Computed values

At the HSE06 level, the (010) surface of Pt$_{5}$W (space group Cmmm) (17.6 Å film) shows a computed band gap of 0.0 eV.
According to HSE06, the (10-10) surface of Cu$_{3}$LaGe$_{2}$ (space group P6$_{3}$/mmc) (3.5 Å film) has a computed band gap of 0.0 eV.
At the HSE12s level, the (11-20) surface of Al$_{6}$Cu$_{3}$Mn (space group P3m1) (8.2 Å film) shows a computed band gap of 0.0 eV.
At the HSE06 level, Al$_{4}$NiCoRu$_{2}$ (space group Cmmm) shows a computed band gap of 0.0 eV.